Calculated properties

B2GP-PLYP-D3(BJ)//ωB97X-D3(BJ) gives gaseous InMe3(OMe2) (name: (dimethyl ether)trimethylindium) (remark: not checked against measurements; the ion is at best metastable; a dipole-bound anion wouldn't show in this basis) an EA_ad (anion is a loosely bound fragment complex) of -0.18 eV. PBEsol ΔSCF on r2SCAN+rVV10 geometries predicts that an N atom (bonded to 2 C and Ti, and to Si of the surface) of intact adsorbed Ti(NMe2)4 on a-Si₃N₄ with 4.3 NH₂/nm² and 4.3 NH/nm² (adsorbed at an areal density of 0.86/nm²) (remark: its lab check passed, but had no case like this; one small patch, and a learned potential made the glass; the surface is metastable, as it has a lower form; partly dissociated, with a bond stretched by over 18%; a bond of the surface opens) has a N 1s binding energy (referenced to the vacuum level of the adsorbate-free surface, calibrated to one measured line) of 403.49 eV and a ΔBE(N 1s) vs. the substrate peak of 2.33 eV. PBE0-D3(BJ) gives the gas-phase reaction SbI3 + H2O → SbI2(OH) + HI (remark: not checked against measurements) a molar enthalpy of reaction, Δ_rH_m, at 298 K of 74.7 kJ mol⁻¹ and a ΔrS(298 K, 1 bar) of 12 J/(mol K). PBEsol on r2SCAN geometries predicts that a Ti atom occupying a Si lattice site in Ni1 Si1 [Pnma, #62] (Δμi ≤ 0 and vacancy E_f ≥ 0 as the only bounds on the rich limits, no limits from other compounds) (remark: not checked against measurements) has a Ti impurity formation energy in the Ni-rich limit, referenced to bulk Ti of -0.43 eV and a Ti impurity formation energy in the Si-rich limit, referenced to bulk Ti of 0.75 eV.